Task: estimate the r2SCAN meta-GGA result for BaPdSn (P6_3/mmc, no. 194).
Answer: average DOS within approximately ±0.2 eV of the Fermi level 1.022 states/eV per atom